Simulation summary

Q: What does rVV10 give for TaRbSBr4 in C2?
A: The formation enthalpy is -1.43 eV per atom.

Task: estimate the r2SCAN meta-GGA result for Sn2Zn2MgSe5 in R3m.
Answer: formation enthalpy -0.62 eV per atom

Q: What does DFT (PBEsol) give for AlNaGe in F-43m?
A: The formation enthalpy is -0.03 eV per atom.

Q: What does PBEsol+D3 give for SrCaSeTe in R3m?
A: The formation enthalpy is -1.87 eV per atom.